Computed values

Formula	Space group	Case	Functional	Remark	Energy of formation [eV per atom]
Ag₂CdGeSeTe₃	Aem2, #39	42% unlike-species pairs, Cm ordering	OFR2	doubtful: it includes the strain energy of another functional's geometry	-0.19
Cr₂Fe₅Ni	I4/mmm, #139	-	r2SCAN	doubtful	0.10
ordered PtS₁.₅Te₀.₅	P3m1, #156	-	LDA	doubtful: it relaxed to a cell whose proportions differ from the given one's by over 8%	-0.45
BiIn₃Ni₂	Fmm2, #42	-	PET-OMat-S (machine-learned potential)	-	-0.06
Hf₂InO	P6₃/mmc, #194	-	LDA	doubtful: it includes the strain energy of another functional's geometry	-1.48
Au₃La₄Li	Pmm2, #25	-	r2SCAN	-	-0.64
AsN₂SeY₄	P2/m, #10	-	PBEsol	-	-1.69
CsH3Cd2S2O10	C2/m	-	PBEsol+D3(BJ)	doubtful: it includes the strain energy of another functional's geometry	-1.49
AlNi₃U₂	P6₃/mmc, #194	-	r2SCAN	doubtful	-0.36
Ag₅O₄SbSe	P4/nmm, #129	-	MACE-MPA-0 (machine-learned potential)	-	-0.55
Bi₂GeS₇Sb₂	P3̄m1, #164	-	LDA	-	-0.34
Hf₈Mo	I4/mmm, #139	-	SevenNet-l3i5 (machine-learned potential)	-	0.03
Au₄CaSn₄Sr	P4mm, #99	-	TM	doubtful: it includes the strain energy of another functional's geometry	-0.51
Au₃CsK₂Sb₂	R3̄m, #166	-	r2SCAN+D3(BJ)	-	-0.55
Ca₂GaN₂Tl	P4mm, #99	-	LDA	-	-0.76
BiCaIn₂	P4/mmm, #123	-	HSE06	-	-0.41
Pb₂S₃Sn	Immm, #71	starting from the Immm structure	LDA	-	-0.58
MnSe₄SiTl₂	I4̄2m, #121	-	PBEsol	-	-0.40
VTi2	Fd-3m	-	PBEsol	-	0.46
ordered Sn₀.₅Ge₁.₅C	P3m1, #156	-	LAK	doubtful: it includes the strain energy of another functional's geometry	0.68
CHf₄NSi₂	P3̄m1, #164	-	SevenNet-0 (machine-learned potential)	-	-1.03
Al₂Ni₃PdSc₂	P3m1, #156	-	RPA@r2SCAN	-	-0.62
Hf4PbSe8Te2	P3m1	-	r2SCAN+rVV10	-	-1.14
BaCuCrF6	C2	-	PBEsol	-	-2.62